Simulation summary

Cs2H2SSe (Pm), on the lattice of Rb2H2SSe
functional: DFT-PBEsol
theoretical E_gap: 2.79 eV

CdAgGaSe2S (P1)
functional: DFT-PBEsol
formation enthalpy: -0.48 eV/atom

NaLaVO4 (P4/nmm), -2.25% uniaxial strain along [001]
functional: TM
remark: not the ground state
magnetic moment per atom: 0.14 μB/atom

HfPtGa (P63/mmc)
functional: HISS+SOC
remark: doubtful: it relaxed to a cell whose proportions differ from the given one's by over 8%
atomic volume: 17.0 Å^3/atom